Computed values

AlN, Ta_{Al} center, charge +1, spin 1/2, about Cs symmetry, nucleus: Al with 4 N at 1.88 to 1.91 Å, 3.26 Å from the atom with the most spin by HSE06 (remark: the isotropic part lacks core polarization) => aluminum-27 A-tensor principal value closest to zero 24.1 MHz, intermediate-magnitude principal value of the ²⁷Al hyperfine tensor 24.7 MHz, ²⁷Al principal hyperfine constant Aii (largest in magnitude) 31.2 MHz